Calculated properties

When Bi3CuZr5(21-30) surface (P63/mcm, No. 193) is calculated with r2SCAN, the work function is 3.92 eV.
When the (101) surface of MnFe2Ga3 (C2/m) is calculated with r2SCAN, the work function is 4.62 eV.
We ran r2SCAN on B19 PdTi(100) surface and found that its work function is 4.15 eV.
When ZnNi3Ti2(11-20) surface (P-3m1, No. 164) (spin-unpolarized) is calculated with PBEsol, the work function is 4.28 eV.
When RuBa3O6(111) surface (P21/c, No. 14) is calculated with r2SCAN, the work function is 4.51 eV.
When PdY3(110) surface (Pnma, No. 62) is calculated with r2SCAN, the work function is 3.35 eV.
When MnV2Si6(130) surface (C222, No. 21) is calculated with r2SCAN, the work function is 4.31 eV.
We ran r2SCAN on Co7Fe3(105) surface (P4/mmm, No. 123) and found that its work function is 4.88 eV.
When InCu3(10-10) surface (P63/mmc, No. 194) is calculated with r2SCAN, the work function is 4.34 eV.
When the (0001) surface of Y2NiOs3 (P63/mmc) (no spin) is calculated with r2SCAN, the work function is 2.46 eV.
We ran r2SCAN on fluorite-type NbH2(111) surface (Fm-3m, No. 225) and found that its work function is 4.18 eV.
We ran r2SCAN on the (010) surface of ZrInSn (Cmcm) and found that its work function is 4.01 eV.
When Al2CdAu7(116) surface (I4/mmm, No. 139) is calculated with r2SCAN, the work function is 4.74 eV.
We ran r2SCAN on InAu2Ag2(10-1) surface (C2/m, No. 12) and found that its work function is 4.33 eV.
We ran r2SCAN on RhMg2BaH8(11-20) surface (P-3m1, No. 164) and found that its work function is 3.20 eV.
When WTa3Ti2(01-1) surface (P-1, No. 2) is calculated with r2SCAN, the work function is 4.67 eV.